DFT results

## potassium oxide (K4O3) [P4/mbm]
DFT-PBE results
theoretical smallest direct band-gap energy E_g,dir: 1.79 eV

## Cs2GeBrF5 [I4mm]
DFT-HSE06 results
theoretical smallest direct band-gap energy E_g,dir: 5.50 eV

## marcasite LiO2
DFT-HSE06 results
theoretical smallest direct band-gap energy E_g,dir: 2.36 eV

## Y3N2Br3 [C2/m]
DFT-HSE06 results
theoretical smallest direct band-gap energy E_g,dir: 3.06 eV
theoretical density: 4.57 g/cm3
energy relative to the most stable decomposition products: 58 meV atom⁻¹